First-principles data

At the r²SCAN level, AuAgCaSiTe<sub>3</sub>Se [P1, No. 1] shows an enthalpy of formation of -0.58 eV per atom.

At the HSE level, stannite CdCu<sub>2</sub>GeTe<sub>4</sub> shows an enthalpy of formation of -0.30 eV per atom.

According to RPA@PBEsol, Fe6InGaB [P-6] (spins ferromagnetic) (remark: doubtful: it includes the strain energy of another functional's geometry) has an enthalpy of formation of -0.07 eV per atom.

At the MACE-MPA-0 (machine-learned potential) level, AgLaBaS<sub>3</sub> [Cmcm, No. 63] shows an enthalpy of formation of -1.68 eV per atom.

At the r2SCAN+rVV10 level, WRbCsO<sub>4</sub> [I-4, No. 82] shows an enthalpy of formation of -2.28 eV per atom.

According to WC, CdMgC<sub>2</sub>N<sub>4</sub> [R-3m, No. 166] has an enthalpy of formation of -0.34 eV per atom.

According to SCAN, CaSn2 [R-3m] (remark: doubtful: it includes the strain energy of another functional's geometry) has an enthalpy of formation of -0.53 eV per atom.

According to SOGGA, FeNiS [P-3m1] (remark: doubtful: it includes the strain energy of another functional's geometry) has an enthalpy of formation of -0.21 eV per atom.

At the r²SCAN level, Sn<sub>4</sub>Cu<sub>2</sub>NbZr [Cmm2, No. 35] (Cmm2 ordered phase) shows an enthalpy of formation of -0.17 eV per atom.

At the HSE level, ZnLaHg<sub>4</sub> [Pmma, No. 51] (remark: doubtful: it includes the strain energy of another functional's geometry) shows an enthalpy of formation of -0.31 eV per atom.

According to OFR2, Au<sub>3</sub>Sc<sub>2</sub>Y [P4/mmm, No. 123] has an enthalpy of formation of -0.84 eV per atom.

At the HSE level, Pb<sub>2</sub>H<sub>3</sub>Br [P-3m1, No. 164] (remark: doubtful: it includes the strain energy of another functional's geometry) shows an enthalpy of formation of 0.12 eV per atom.

According to MACE-MPA-0+D3(BJ) (machine-learned potential), Hf3TiS2Se6 [P3m1] has an enthalpy of formation of -1.37 eV per atom.

According to r²SCAN, Hf3MoC4 [I4/mmm] has an enthalpy of formation of -0.83 eV per atom.

At the rSCAN level, Sc2RuAlO6 [R-3] (remark: doubtful: it includes the strain energy of another functional's geometry) shows an enthalpy of formation of -2.93 eV per atom.

At the LDA level, CdIn<sub>2</sub>MgCl<sub>6</sub> [R3, No. 146] shows an enthalpy of formation of -1.39 eV per atom.

According to RPA@r2SCAN, LaAs2 [Cmmm] (remark: doubtful: it includes the strain energy of another functional's geometry) has an enthalpy of formation of -1.02 eV per atom.

According to r2SCAN+D3(BJ), SnHfS<sub>2</sub>Se<sub>2</sub> [P2/m, No. 10] has an enthalpy of formation of -1.08 eV per atom.

At the LDA level, ZrTaMo4 [Cmmm] (remark: doubtful: it includes the strain energy of another functional's geometry) shows an enthalpy of formation of -0.09 eV per atom.

At the GGA-PBEsol level, Ti<sub>2</sub>Zr<sub>2</sub>Ge<sub>3</sub> [C2/m, No. 12] shows an enthalpy of formation of -0.40 eV per atom.

At the HSE level, InNi<sub>2</sub>Co<sub>2</sub>U [C222<sub>1</sub>, No. 20] (remark: doubtful: it includes the strain energy of another functional's geometry) shows an enthalpy of formation of 0.10 eV per atom.

According to GGA-PBEsol, CuZr<sub>2</sub>Hf [P4/mmm, No. 123] has an enthalpy of formation of -0.10 eV per atom.

At the MS-PBEl level, Co<sub>4</sub>WHf<sub>5</sub> [P4/mmm, No. 123] (remark: doubtful: it includes the strain energy of another functional's geometry) shows an enthalpy of formation of -0.38 eV per atom.

At the PET-OMat-S (machine-learned potential) level, PdNiNa<sub>2</sub>Cs<sub>2</sub>Se<sub>4</sub> [Pmm2, No. 25] shows an enthalpy of formation of -0.74 eV per atom.

According to MACE-MPA-0 (machine-learned potential), YbMn2Pb2 [I4/mmm] (remark: not the ground state) has an enthalpy of formation of 0.13 eV per atom.

At the GGA-PBEsol level, Ni<sub>9</sub>CoSn<sub>2</sub> [P4/mmm, No. 123] shows an enthalpy of formation of -0.12 eV per atom.

At the r²SCAN level, Ti<sub>2</sub>LiC [R-3m, No. 166] shows an enthalpy of formation of -0.45 eV per atom.

According to LDA, Al<sub>7</sub>Au<sub>2</sub>Y<sub>3</sub> [R-3m, No. 166] (remark: doubtful: it includes the strain energy of another functional's geometry) has an enthalpy of formation of -0.64 eV per atom.

At the BEEF-vdW level, AuHSe [P-1, No. 2] shows an enthalpy of formation of 0.11 eV per atom.

According to GGA-PBEsol, PbSrTeO<sub>6</sub> [P312, No. 149] has an enthalpy of formation of -1.60 eV per atom.

According to RPA@r2SCAN, Ti<sub>2</sub>MgN [C2/m, No. 12] has an enthalpy of formation of -0.90 eV per atom.

At the WC level, Ni<sub>5</sub>Pt [P-62m, No. 189] (remark: doubtful: it includes the strain energy of another functional's geometry) shows an enthalpy of formation of 0.00 eV per atom.